Task: estimate the DFT-r2SCAN result for KNa₃Pt₄As₄S₈ [P1, triclinic].
Answer: energy separation between the CBM and the opposite-spin conduction band edge 0.00 eV, CB to CB+1 separation ΔE at the CBM k-point 0.30 eV, smallest energy separation to the next band among states near the valence band maximum 0.02 eV, lowest hole effective mass in any crystal direction 0.81 m_e, hole effective mass in the heaviest direction 4.78 m_e and depth of the highest opposite-spin valence state below the valence band maximum 0.00 eV

Q: What does a calculation of effective masses (r2SCAN on HSE06's structure, without spin-orbit coupling) give for La₂(CN₂)₃ [R3̄c, rhombohedral]?
A: The energy separation between the CBM and the opposite-spin conduction band edge is 0.00 eV, the CB to CB+1 separation ΔE at the CBM k-point is 0.13 eV, the smallest energy separation to the next band among states near the valence band maximum is 0.00 eV, the lowest hole effective mass in any crystal direction is 1.52 m_e, the hole effective mass in the heaviest direction is 8.27 m_e and the depth of the highest opposite-spin valence state below the valence band maximum is 0.00 eV.